Simulation summary

crystal  space group  functional  result
Cd₃Cu₂ZnO₆  C2, No. 5  DFT (PBEsol)  formation energy -0.76 eV per atom
ZrNbCGa  P-3m1  PET-MAD-S 1.6 (machine-learned potential)  shear modulus (Hill average) 99.62 GPa; Young's modulus (Hill average) 245.6 GPa; elastic constant C11 267.4 GPa; elastic constant C12 80.50 GPa; elastic constant C13 103.2 GPa; elastic constant C33 269.7 GPa